Calculated properties

a-In-Zn-O (cation ratio In:Zn = 1:3), O atom (neighbours Zn at 1.88 Å (which has 3 O), Zn at 1.95 Å (4 O), Zn at 1.99 Å (4 O), Zn at 2.00 Å (4 O); 3.8 Å from the defect) at an O vacancy with one H 3.4 Å away (charge -1; as H on metal; the missing O was bonded to 3 In and 1 Zn; the metals nearest to the vacant site are In at 1.7 Å, Zn at 2.0 Å, Zn at 2.2 Å, Zn at 2.7 Å and Zn at 3.0 Å)
functional: HSE06 ΔSCF on r2SCAN geometries
remark: not checked against measurements; a learned potential made the glass; it may ionize in a larger cell; metals trap two of the electrons, and in HSE06 such forms are almost never as stable as charge +1; without the cell's charged background, about 0.2 eV higher per unit of positive charge
core-level O 1s binding-energy shift (relative to its element's mean in the defect-free film): 0.77 eV

Si-O bond-breaking step in wet etching of Ti silicate by aqueous HF2⁻ (cluster model SiF3-OTi(OH)3), 3 additional explicit water molecules, 1 M etchant, associative mechanism
functional: PBE0-D3(BJ)/SMD//B3LYP-D4
remark: this method missed its lab check; includes the metal's uptake of water; the metal may hold too few waters; forms with a further bridge, which can be much lower, were left out
Gibbs energy of the third intermediate relative to the separated reactants (adduct, 25 °C): -32.8 kJ/mol
Gibbs energy of the fourth transition state relative to the separated reactants (Si-O breaks, 25 °C): 9.6 kJ/mol
Gibbs energy of the product complex relative to the separated reactants (25 °C): -19.4 kJ/mol

reaction Hf(CH3O)(MeCp)2(NH)* → Hf(MeCp)2(NH)* + CH3O* on Hf/N-terminated HfN(100)
functional: RPBE//rev-vdW-DF2
remark: this method puts whole depositions too far uphill; an adsorbate's ring lies on the surface, and has nearly left its metal
reaction energy (each species adsorbed separately): -0.43 eV

calcium-doped tetragonal ZrO2 (space group P42/nmc) with Ca on 6.25% of its cation sites and compensating vacancies on 3.12% of its O sites, in-plane lattice fixed to the polar phase's (111) plane at 0% biaxial strain, most stable orientation of this phase, one Zr30Ca2O62 special quasirandom structure
functional: DFT-PBEsol
remark: not checked against measurements
calculated band gap (counting any defect levels): 3.90 eV

α-gallium oxide, substitutional Re on the Ga site
functional: hybrid DFT (HSE06)
emission width at 300 K (electron capture at charge +2): 0.73 eV

a-Ga-Zn-O (cation ratio Ga:Zn = 5:1), metal with the most spin at an O vacancy (charge +1)
functional: LAK on r2SCAN geometries
remark: not checked against measurements; a learned potential made the glass; the isotropic part lacks core polarization; such forms are almost never the stable ones; some sites may ionize in a larger cell; some sites aren't minima in HSE06
isotropic ⁶⁹Ga hyperfine coupling (mean over 32 sites where that is Ga): 2402 MHz
isotropic ⁶⁹Ga hyperfine coupling (lowest of 32 sites where that is Ga): 661 MHz
isotropic ⁶⁹Ga hyperfine coupling (highest of 32 sites where that is Ga): 4417 MHz
scatter (1σ) of the isotropic ⁶⁹Ga hyperfine coupling (over 32 sites where that is Ga): 1036 MHz
isotropic ⁶⁹Ga hyperfine coupling (mean over the 25 sites where it's bonded to 3 O): 2514 MHz

SiO2 layer on the 4H-SiC(11-20) surface, Si atom (bonded to 1 O at 1.82 Å and 3 C at 1.85 to 1.86 Å; 1.9 Å from the defect's centre; 2.3 Å into the 4H-SiC from the interface) at a C vacancy (charge 0; 2.2 Å into the 4H-SiC from the interface) in a stack
functional: r2SCAN ΔSCF on HSE06 geometries
remark: atoms' shifts narrowly missed their lab check; one small model of the interface; atoms move off their sites; the frozen core made Si's shifts 12% too large in test molecules
core-level Si 2p binding-energy shift (relative to the same atom without the defect): 1.08 eV

third saddle point along the reaction coordinate for Si–O cleavage by OH⁻ in water (SiO2 modeled as a SiF3-OSiH3 cluster), 4 further explicit waters, etchant at 1 mol/L, associative path; at this point: 2 H transfers
functional: ωB97M-V/SMD//B3LYP-D4
Si-O Wiberg bond order (bond to the leaving group): 0.50
intrinsic atomic orbital charge on the central Si: 1.92 e
intrinsic atomic orbital charge on the leaving O: -1.00 e

α-cristobalite SiO2(101) with 4.9 single silanols per nm², reaction Ge-O-H* + Ti(OMe)4 → Ge-O-Ti(OMe)3* + MeOH (next cycle's ligand exchange; following O-H* + GeCl4 → O-GeCl3* + HCl and then O-GeCl3* + H2O → O-GeCl2(OH)* + HCl and then O-GeCl2(OH)* + H2O → O-GeCl(OH)2* + HCl and then O-GeCl(OH)2* + H2O → O-Ge(OH)3* + HCl; the grafted Ge is bonded to one O of the surface), 1.63 nm² cell
functional: r2SCAN+rVV10
remark: this method missed its lab check on barriers
activation barrier (from the adsorbed state): 0.58 eV
transition-state energy (relative to the separated reactants): -1.01 eV
reverse barrier (from the adsorbed products): 0.50 eV
overall barrier (largest rise from any state to a later one, desorption included): 0.85 eV

amorphous In-Zn oxide (In:Zn = 1:2), O atom (bonded to 3 In and 1 Zn; 2.95 Å from the defect) at interstitial H (charge -1; as a hydroxyl; nearest metals Zn at 2.3 Å, Zn at 2.5 Å, In at 2.6 Å, In at 2.6 Å and In at 2.8 Å)
functional: DFT (r2SCAN)
remark: such values missed their lab check; a learned potential made the glass; it may ionize in a larger cell; metals trap two of the electrons, and in HSE06 such forms are almost never as stable as charge +1; includes a lasting rearrangement of the glass
quadrupole coupling C_Q of ¹⁷O: 1.56 MHz
field-gradient asymmetry η: 0.70

4H-SiC(0001):OH, with a 1:1 ratio of OH to top-layer Si atoms, ordered monolayer of the silanetriol C11H24O3Si (O-H* + R-Si(OH)3 → O-Si(OH)2R* + H2O, R = undec-10-enyl), grafting density 3.49 molecules/nm², 2 per simulation cell
functional: optB88-vdW on rev-vdW-DF2 geometries
remark: this kind of calculation missed its lab check; on the hexagonally stacked one of this polytype's two terraces; such changes were mostly too negative; the silanes aren't cross-linked; the uncoated slab has two close forms, which differ in work function
change in work function on coating (the step in the vacuum level, with no band bending): 1.03 eV

gas-phase formation of Rh(C2H5)F5 and Zn(C2H5)F from RhF6 and Zn(C2H5)2 via ligand exchange
functional: ωB97M-V//ωB97X-D3(BJ)
remark: not checked against measurements; a species has a lower, rearranged form; a species is a high-lying quartet, not what would really form
reaction enthalpy at 298 K: -266.1 kJ/mol
Gibbs energy of reaction at 100 °C and 1 bar: -278.5 kJ/mol
Gibbs energy of reaction at 200 °C and 1 bar: -282.0 kJ/mol
Gibbs energy of reaction at 300 °C and 1 bar: -285.6 kJ/mol
Gibbs energy of reaction at 400 °C and 1 bar: -289.2 kJ/mol

Pt(111) clean surface, reaction N2H4 → NH2* + NH2* (dissociative adsorption), slab model with a 1.07 nm² lateral cell
functional: r2SCAN+rVV10
remark: this method missed its lab check on barriers; a structure isn't fully relaxed
reverse barrier: 0.32 eV

α-PbO2-type TiO2 with 4 P for Ti and 1 Ti vacancy in 12 formula units, most stable configuration found, fully relaxed cell
functional: DFT-PBEsol
remark: the same calculation in r2SCAN+rVV10 missed its lab check; the rutile cell is partly reconstructed; the α-PbO2-type cell is probably only metastable; the α-PbO2-type cell is partly reconstructed; these methods wrongly put other TiO2 phases below rutile; the α-PbO2-type cell's phonons weren't tested
energy relative to the rutile phase: 166.5 meV per formula unit

amorphous In-Zn oxide (In:Zn = 2:1), In atom (bonded to 6 O; to 5 O without the defect; 2.54 Å from the defect) at two interstitial H from a split H2 (charge 0; as one H on metal and a hydroxyl; the metals nearest to either H are Zn at 1.6 Å, Zn at 2.4 Å, In at 2.5 Å, Zn at 2.6 Å and In at 2.7 Å)
functional: HSE06 on r2SCAN geometries
remark: such values missed their lab check, which had only other elements; a learned potential made the glass; the sign means little, as η is near 1
quadrupole coupling C_Q of ¹¹⁵In: 117 MHz

Si dangling bond (Si_3≡Si•) with added H near the HfSiO4/Si(001) interface, at a depth of 0.7 Å in Si, measured from interface 1 between its upper (001) face and HfSiO4
functional: hybrid DFT (HSE06)
remark: one site in one model; a lower structure may be missing; this method missed its lab check
binding energy (positive if bound) relative to interstitial H 7.9 Å into the Si (Fermi level at the VBM of Si): 1.91 eV
binding energy (positive if bound) relative to interstitial H 7.9 Å into the Si (Fermi level at mid-gap of Si): 2.59 eV
binding energy (positive if bound) relative to interstitial H 7.9 Å into the Si (Fermi level at the CBM of Si): 2.26 eV

monoclinic ZrO2 in P21/c, Cl on O's site next to Mg on Zr's site, charge 0, spin 1/2, on the O site with 3 Zr at a mean 2.09 Å, about C1 symmetry, nucleus: Zr with 7 O at 2.09 to 2.21 Å and 1 Cl at 3.26 Å, 2.14 Å from the atom with the most spin
functional: DD-PBE0 on HSE06 geometries
remark: this charge is never the stable one
quadrupole coupling eQVzz/h of ⁹¹Zr: -35.3 MHz
net spin on the atom (in its Voronoi cell): -0.013 electrons

amorphous Ga-Zn oxide (Ga:Zn = 1:1), O atom (bonded to 1 Ga and 3 Zn at 1.88 to 2.22 Å), defect-free, quenched sample 5
functional: r2SCAN with semicore states
remark: such values missed their lab check; a learned potential made the glass; the sign means little, as η is near 1
quadrupole coupling C_Q of ¹⁷O: -3.51 MHz

the reactant complex of the gas-phase protolysis NbF5 + PH3 → Nb(PH2)F4 + HF, singlet
functional: PBE0-D3(BJ)//ωB97X-D3(BJ)
remark: not checked against measurements
enthalpy at 298 K relative to the separated reactants: -48.7 kJ/mol

a Ga dangling bond (backed by three N) with added H near the interface of Si3N4 on the polar faces of GaN, 0.6 Å into the GaN from interface 1, the Ga face, (0001), of GaN against Si3N4
functional: HISS
remark: one site in one model; the defect moves or rebonds away from this site; a lower structure may be missing; not checked against measurements
binding energy (positive if bound) relative to a free H atom (Fermi level at the CBM of GaN): 2.20 eV

grain-boundary diffusion of N in the Σ9 (114)[1-10] symmetric tilt boundary of bcc Mo
functional: RPBE
remark: the same calculation in r2SCAN missed its lab check
activation energy including any defect formation (along [1-10]): 1.16 eV
activation energy including any defect formation (along [22-1]): 2.60 eV
activation energy in the easiest direction minus the bulk's: 0.48 eV
activation energy in the easiest direction minus the bulk's, plus the segregation energy: -1.55 eV

4-atom bismuth nucleus on the clean GaAs(110) surface, adsorbed without reacting with the surface
functional: DFT-PBEsol
remark: the same calculation in r2SCAN+rVV10 missed its lab check
energy of the heaped or upright form less the flat-lying form: 0.64 eV

Ni(acac)2 adsorbed on Ni/Si-terminated NiSi(111) precovered with 5.2 Cl per nm², 1.54 nm² cell, acac: acetylacetonate
functional: r2SCAN+rVV10//rev-vdW-DF2
remark: the same calculation in rev-vdW-DF2 missed its lab check on clean surfaces; the layer rearranges into a higher form than its reference, and a lower one may exist; the search may have missed a lower arrangement of the layer
adsorption energy (negative if bound): -1.59 eV
change in adsorption energy from the clean surface (positive if weaker): 1.27 eV

HZO in No. 7, Al–La defect pair (Al_Zr–La_Zr), polar orthorhombic phase, Hf and Zr in alternate (001) planes, charge -1, spin 1/2, about C1 symmetry, nucleus: O with 2 Zr at 2.06 to 2.15 Å and 1 Hf at 2.13 Å, 2.65 Å from the atom with the most spin
functional: r2SCAN on HSE06 geometries
remark: this charge is never the stable one; in a test radical the isotropic part was over 25% off the all-electron value
isotropic ¹⁷O hyperfine coupling a: -7.95 MHz
axial ¹⁷O hyperfine coupling b (A∥ = a + 2b): -7.11 MHz